First-principles data

r²SCAN gives Al2ZnMgSc4 [#166] an ε″ (interband, 3 eV) of 11 and an ε″ (interband, 5 eV) of 7.4.

r2SCAN+rVV10 gives YCsSeS [#186] an energy spacing of the two uppermost valence bands of 0.00 eV.

r²SCAN predicts that Ga2MgBa2P4 [#12] has an elastic constant C46 of 8.0 GPa.

r²SCAN predicts that CaAg4Al4 [I4/m] has an ε″ (interband, 0.5 eV) of 9.1, an ε″ (interband, 0.75 eV) of 22, an ε″ (interband, 1 eV) of 33, an ε″ (interband, 1.25 eV) of 43, an ε″ (interband, 1.5 eV) of 40 and an ε″ (interband, 2 eV) of 29.

r²SCAN predicts that Mg6Cu16Si7-type Ni16Hf6Ge7 has an average Bader charge of Hf of 1.56 e, an average Bader charge of Ni of -0.49 e and an average Bader charge of Ge of -0.21 e.

r²SCAN predicts that Cu has a small-sphere absorption in water over the 400–700 nm range of 28 μm²/μm³ and a small-sphere absorption in water over the 700–1350 nm range of 1.3 μm²/μm³.

r²SCAN predicts that Na2Cu2NpSe4 [C2/m] has a volume per atom of 22 Å^3/atom.

r²SCAN predicts that CoCrV [#129] has an ε″ (interband, 0.5 eV) of 54, an ε″ (interband, 0.75 eV) of 33, an ε″ (interband, 1 eV) of 26, an ε″ (interband, 1.25 eV) of 35, an ε″ (interband, 1.5 eV) of 39 and an ε″ (interband, 2 eV) of 34.

r²SCAN predicts that NpPa3N7 [#63] has an average Bader volume of Pa of 16.2 Å³, an average Bader volume of Np of 15.2 Å³ and an average Bader volume of N of 13.0 Å³.

r²SCAN gives Zn12Sm [#139] an elastic constant C11 of 201 GPa, an elastic constant C12 of 32.6 GPa, an elastic constant C13 of 58.4 GPa, an elastic constant C33 of 149 GPa, an elastic constant C44 of 62.9 GPa and an elastic constant C66 of 52.3 GPa.

r2SCAN+rVV10 predicts that CrSbS3 [#62] has an abs(m_spin) on Cr (SOC) of 2.74 Bohr magnetons and a net spin moment with SOC of 3.00 μB per formula unit.

r²SCAN predicts that CuPd3La2 [#25] has an ε″ (interband, 3 eV) of 14 and an ε″ (interband, 5 eV) of 6.9.